First-principles data

Within PET-OMat-S (machine-learned potential), Ge5SiN8 in Pm (-1.2% biaxial strain in the (001) plane) is found to have a cell volume per atom of 12.1 Å3/atom.
Within DFT (PBEsol), KScSn$_{2}$O$_{6}$ in P4/mmm (at 12 GPa) is found to have a cell volume per atom of 11.9 Å3/atom.